First-principles data

crystal	space group	functional	formation energy from the elements [eV/atom]
V2NbGe2	P4/mbm	r2SCAN+SOC	-0.31
In3B2AsSb4	Imm2	GGA-PBEsol	0.31